Computed values

| Formula | Case | Theory | Remark | Lattice parameter fixed to that of the isolated monolayer [Å] | Dipole potential step (upper vacuum relative to lower vacuum) [mV] | 2D electric polarization along the upward surface normal [pC/m] |
|---|---|---|---|---|---|---|
| 6-layer stack of BN in Ab Bc Ca Ab Ca Ab stacking | atomic planes listed from the bottom, A/B/C for anions and a/b/c for cations | optB86b-vdW | not checked against measurements | 2.510 | 431.3 | 3.819 |